{"compound": "Be1 F6 Rb1 Y1", "space_group": "No. 11", "method": "DFT (r2SCAN)", "magnetization M [μ_B/atom]": 0.0}
{"compound": "Au3 Cs2 K4 S2", "space_group": "No. 71", "method": "DFT (LDA)", "mean atomic volume [Å^3/atom]": 31}
{"compound": "N3 Na1 W1 Zn1", "space_group": "No. 67", "method": "hybrid DFT (HSE06)", "theoretical band gap [eV]": 2.0}
{"compound": "Y3Ag2Hg3", "space_group": "P-62m", "method": "r2SCAN+rVV10", "ω_p,max [eV]": 5.82, "plasma frequency anisotropy ω_p,max/ω_p,mid": 1.5}
{"compound": "Sn2 Y1", "space_group": "No. 65", "method": "anisotropic Eliashberg theory in PBEsol", "T_c obtained by solving the anisotropic Eliashberg equations [K]": 0.3}
{"compound": "B2 Be1 Ir2", "space_group": "No. 139", "method": "DFT (r2SCAN)", "density ρ [g/cm³]": 13.86, "atomization energy per atom [eV per atom]": 6.55, "density of states at the Fermi level [per eV per atom]": 0.146}
{"compound": "Ga8 Pa3 Ru3", "space_group": "No. 71", "method": "DFT (r2SCAN)", "remark": "the magnetic order is undecided", "magnetization M [μ_B/atom]": 0.1}
{"compound": "NaGe2H2(OH)", "space_group": "R-3m", "method": "r2SCAN+rVV10", "m*_DOS,e [m₀]": 0.25, "smallest principal value of the conduction-band effective mass tensor [m₀]": 0.07, "largest principal value of the conduction-band effective mass tensor [m₀]": 17.59, "energy separation to the next conduction band at the CBM [eV]": 0.16, "density of states effective mass of holes m_dh [m₀]": 1.49, "effective hole mass m_h* along the direction of smallest mass [m₀]": 0.29}
{"compound": "Ra2LaTaO6", "space_group": "R-3", "method": "a calculation of effective masses (r2SCAN on HSE06's structure, without spin-orbit coupling)", "effective hole mass m_h* along the direction of smallest mass [m₀]": 3.01, "hole effective mass in the heaviest direction [m₀]": 3.50, "energy separation between the highest and second-highest valence bands at the VBM k-point [eV]": 0.24, "minimum interband spacing to the next-higher band over near-edge electron states [eV]": 0.42, "smallest energy separation to the next band among states near the valence band maximum [eV]": 0.00}
{"compound": "As1 Na1 Sn1", "space_group": "No. 186", "method": "r2SCAN+rVV10", "density ρ [g/cm³]": 4.41, "formation energy ΔE_cp relative to the most competing phases [meV atom⁻¹]": 16, "atomization energy per atom [eV per atom]": 2.95}
{"compound": "B1 Na1 Pt1", "space_group": "No. 55", "method": "DFT-PBEsol", "formation energy [eV per atom]": -0.3}
{"compound": "Bi1 Sr1", "space_group": "No. 194", "system": "compare: mixture", "method": "DFT-PBEsol", "V_PBEsol [Å^3/atom]": 38.38, "E_f (PBEsol) [eV per atom]": -0.858}